First-principles data

According to DFT-PBE, a neutral Ga vacancy (site 3 of 6) in Ga3AlN4 (Cm) (32-atom cell, from the pure elements) has a formation energy of 6.89 eV.
According to MACE-MPA-0+D3(BJ) (machine-learned potential), Sn9Se16Cl2 (C2/m) (short dopant–dopant distance) has a defect pairing energy (negative when pairing is favourable) of 0.176 eV.